Simulation summary

Task: estimate the r2SCAN result for S on the Cu site at the (112)[1-10] symmetric tilt grain boundary of θ-CuAl₂ (1.21 solutes per nm² of boundary) (remark: not checked against measurements; may include another fault beside the boundary; a lower structure may exist).
Answer: E_seg (best site, relative to the matching site in bulk CuAl₂, negative if bound) -0.99 eV